When MoVSe2Te2 in P-6m2 is calculated with PBEsol+DMFT, the largest persistent d-electron local moment in the paramagnet is 0.705 μB and the instantaneous d-shell moment (maximum over sites) is 1.927 μB.
When Na3LiS4 in C222 is calculated with DFT-r2SCAN, the energy of mixing ΔE_mix (reference states: LiS and NaS, both in space group I4/mmm) is 12.41 meV/atom.
We ran MS1 on Ta4W2Mo3 in P-3m1 and found that its D(E) averaged from about 0.4 eV below to about 0.4 eV above EF is 0.612 states/eV per atom.
When As2Mg2Sr in P-3m1, No. 164 is calculated with vdW-DF-cx, the theoretical direct band gap is 1.659 eV.